Task: estimate the r2SCAN+rVV10 result for the rubidium neodymium terbium telluride Rb3Nd2TbTe6 in No. 12.
Answer: electron effective mass along b 0.43 m_e, effective mass of electrons along the crystallographic a axis 0.43 m_e and me* (⊥ ab) 0.72 m_e

Q: What does r2SCAN+rVV10 give for CsAlP2Se6S in C2?
A: The electron DOS mass mde is 1.3 m_e, the conduction-band effective DOS at 300 K is 3.5e+19 cm⁻³, the splitting between the lowest and second-lowest conduction bands is 0.53 eV, the hole effective mass mp* is 1.2 m_e, the hole DOS effective mass is 2.2 m_e and the valence-band effective DOS at 300 K is 8.2e+19 cm⁻³.

Task: estimate the r2SCAN meta-GGA result for MgZrPt2Zn2 intermetallic in No. 164.
Answer: volume-normalised absorption cross-section of a small spherical particle in water over 400–700 nm 18 μm²/μm³ and volume-normalised absorption cross-section of a small spherical particle in water over 700–1350 nm 5.2 μm²/μm³

Task: estimate the r2SCAN meta-GGA result for Be4AgSbO7 in No. 186.
Answer: formation energy relative to the convex hull 0.0 meV atom⁻¹, E_coh 5.40 eV atom⁻¹, density ρ 5.47 g/cm^3 and ΔEf with SOC -2.284 eV atom⁻¹

Task: estimate the r2SCAN+rVV10 result for the iron tantalum selenide FeTaSe4 in No. 10.
Answer: formation energy per atom -0.59 eV atom⁻¹

Task: estimate the r2SCAN meta-GGA result for HfPd5Pt6 intermetallic in No. 10.
Answer: 11 component of the elastic stiffness tensor in Voigt notation 327 GPa, 12 component of the elastic stiffness tensor in Voigt notation 171 GPa, 13 component of the elastic stiffness tensor in Voigt notation 177 GPa, 22 component of the elastic stiffness tensor in Voigt notation 349 GPa, 23 component of the elastic stiffness tensor in Voigt notation 150 GPa and 33 component of the elastic stiffness tensor in Voigt notation 356 GPa

Q: What does r2SCAN meta-GGA give for Ni4Rh3 intermetallic in No. 139?
A: The unscreened free-electron (Drude) plasma energy is 6.55 eV, the lowest principal unscreened plasma frequency is 5.38 eV, the LSPR quality factor −ε′/ε″ (λ = 633 nm) is 0.78, the percentage of solar radiation absorbed by an opaque slab is 24 %, the daylight transmission at 10 nm thickness is 16 % and the width of the photon-energy range with hyperbolic dispersion is 0.00 eV.

Task: estimate the r2SCAN meta-GGA result for the 237Np Mössbauer spectrum of barium strontium neptunium nitride BaSr3Np2N6 in No. 12.
Answer: Np isomer shift relative to NpAl2 -25 mm/s